HSE06-D3(BJ)//r2SCAN+rVV10 with a CCSD(T) cluster correction predicts that the etch step (*O)2Si(OH)2 + H2O(g) + H2O(g) → (*O)Si(OH)3 + *OH + H2O(g) (H2O breaking the Si-O back bond, with a second H2O as the proton's relay; once the site has reacted with 1 H2O) on amorphous SiO2 with 4.1 OH per nm² (at the Si that starts bonded to O at 1.62, O at 1.63, O at 1.63 and O at 1.64 Å, whose 1.63 Å bond breaks, 1.45 nm² cell) (remark: r2SCAN+rVV10 missed its lab check on barriers; a higher saddle may lie on the way; one patch of a glass that a learned potential made; one site of one small amorphous model; the surface is metastable, as it has a lower form) has an activation barrier (from the adsorbed state) of 1.41 eV, a transition-state energy (relative to the separated reactants) of 0.13 eV and a reverse barrier (from the adsorbed products) of 0.98 eV.
DD-RSH-CAM predicts that Hf_W in tungstic oxide in P21/c, monoclinic (remark: spin-orbit coupling matters here, and is left out; less sure for a partly filled d or f shell) has a transition level above valence band (+2/+1) of 1.32 eV and a transition level below conduction band (+2/+1) of 2.57 eV.
HISS predicts that an interstitial O2 molecule in a-InGaO with In:Ga = 2:1 (at a site beside a void where it rests at charge 0 as a triplet O2 molecule, with O bonded to Ga at 2.33 Å, and O bonded to In at 2.41 Å) (remark: a learned potential made the glass; not checked against measurements, and a related check on crystals missed; one site in one model; includes a lasting rearrangement of the glass) has an effective correlation energy U of 1.33 eV.
ωB97X-D3(BJ) predicts that the product complex of the gas-phase ligand exchange Pt(CH3)3Cp + AlH3 → PtH(CH3)2Cp + AlH2(CH3) (singlet) has a Al-C distance (bond that the reaction forms) of 1.97 Å and a Al-C Mayer bond order (bond that the reaction forms) of 1.06.
r2SCAN on HSE06 geometries gives Vac_Si in 4H-carborundum (4H polytype, charge -1, spin 3/2, on the hexagonal site of Si, about C3v symmetry, nucleus: C with 4 Si at 1.88 to 1.91 Å, 2.96 Å from the atom with the most spin, mean of 6 alike) a net spin on the atom (in its Voronoi cell) of 0.037 electrons.
rev-vdW-DF2 predicts that atomic Cl adsorbed on Al/Ni-terminated NiAl(110) precovered with 8.5 O per nm² (0.94 nm² cell) (remark: this method missed its lab check on clean surfaces; the surface itself rearranges; the layer rearranges into a higher form than its reference, and a lower one may exist) has an adsorption energy (negative if bound) of -3.04 eV and a change in adsorption energy from the clean surface (positive if weaker) of 0.29 eV.
r2SCAN+rVV10 gives wurtzite GaN with 12.5% Ca and 12.5% Hf on the cation sublattice (stress-free, Ga36Ca6Hf6N48 SQS supercell, one configuration, monodomain) (remark: not checked against measurements) an elastic constant C11 of 271 GPa, an elastic constant C12 of 132 GPa, an elastic constant C13 of 111 GPa, an elastic constant C33 of 251 GPa and an elastic constant C44 of 74 GPa.
r2SCAN+rVV10 predicts that wurtzite GaN alloyed with La at 8.33% of the cation sites ((0001) layer under equibiaxial strain of 0%, one Ga44La4N48 special quasi-random cell, domain-wall-free polarity inversion through the h-BN-like layered structure) has a volume per cation site (at the transition state) of 24.40 Å³, a c/a ratio (at the transition state) of 1.644 and a calculated band gap (at the transition state) of 2.0 eV.